Simulation summary

## TaMn4Al3 [P4/mmm], (110) surface, 6.3 Å film
GGA-PBEsol results
workfunction: 4.8 eV

## Cs₂Rb₂Cd₄SbAs₃ [I4mm, #107]
vdW-DF-cx results
remark: doubtful: it includes the strain energy of another functional's geometry
formation energy: -0.5 eV/atom

## α-sodium monouranate(100) surface, 11.4 Å film
PBEsol+U+D3(BJ) results
conduction band minimum below the vacuum level: 3.4 eV

## PtSn₂(001) surface [P2₁/c, #14], 12.0 Å film
HSE results
theoretical bandgap: 0.0 eV

## MgZn₃O₄ [Pmc2₁, #26], P atom occupying an O lattice site (site 3 of 4), 1 in 16
mBEEF results
theoretical occupied-unoccupied gap: 0.000 eV

## Sc₄Ga₃Si [Pmm2, #25], neutral Sc vacancy (next to 3 Ga and 4 Si), 32-atom cell
r²SCAN results
D(E) averaged from about 0.4 eV below to about 0.4 eV above EF: 0.650 states/eV per atom

## Bi₂SbAs₅Te₆ [Pm, #6]
SCAN+rVV10 results
remark: doubtful: it relaxed to a cell whose proportions differ from the given one's by over 8%
volume per atom: 28 Å³/atom

## Lu₈O₈H₃F₅ [R3m, #160]
SevenNet-l3i5 (machine-learned potential) results
B0: 134 GPa

## HfWSi [Pnma, #62], Sn atom occupying a Si lattice site, 1 in 8
N12 results
remark: doubtful: it includes the strain energy of another functional's geometry
ΔE_sub: 2.3 eV

## InGaAl2N4 [I-42m], neutral Ga-on-N antisite, 40-atom cell, from the pure elements
AM05 results
remark: doubtful: it includes the strain energy of another functional's geometry
E_f: 6.7 eV

## BiSbSeTe₂ [R3̄m, #166]
rev-vdW-DF2 results
volume per atom: 32 Å³/atom

## VIr8Ni2 [C2/m]
GGA-PBEsol results
formation energy: -0.2 eV/atom

## Zr₂VCN₂ [P3m1, #156], Mn atom occupying a vanadium lattice site, 1 in 4
GGA-PBEsol results
lattice parameter a: 3.180 angstrom
lattice constant c: 7.493 angstrom
doped-site bond distance d_avg, averaged over the 6 nearest neighbours: 2.145 angstrom
relative variation of the volume per atom: 0.444 %

## LuGe₂TaO₈ [I4̄, #82], N atom occupying an O lattice site (site 2 of 2), 1 in 16
r²SCAN results
total spin moment ms of the cell: 1 μB
maximum atom-resolved spin moment: 0.637 μB

## NiBi₂O₆ [Pnnm, #58], neutral O vacancy (site 2 of 2), 36-atom cell
GGA-PBEsol results
D(E) averaged from about 0.4 eV below to about 0.4 eV above EF: 0.281 states/eV per atom
spin polarization near EF: -0.41 %
total spin moment ms of the cell: 0.155 μB
maximum atom-resolved spin moment: 0.139 μB

## Ba7Al4Ge9 [Fmm2], Hg substituting for Al (4-fold site), 1 in 8
GGA-PBEsol results
D(E) averaged from about 0.4 eV below to about 0.4 eV above EF: 0.361 states/eV per atom